Simulation summary

Task: estimate the RPBE//rev-vdW-DF2 result for RhCl adsorbed on the Rh(211) surface (remark: the same calculation in rev-vdW-DF2 missed its lab check).
Answer: ΔEf (vs. Rh(s), HCl(g), H2(g)) -0.76 eV

Task: estimate the r²SCAN+rVV10//rev-vdW-DF2 result for Ti(N(CH3)2)2Cp(NH) adsorbed on N/Ti-terminated TiN(100) (remark: the same calculation in rev-vdW-DF2 missed its lab check; some starts fell apart, so it may be short-lived).
Answer: E_form using solid Ti and CH4, NH3 and H2 gases as references 6.00 eV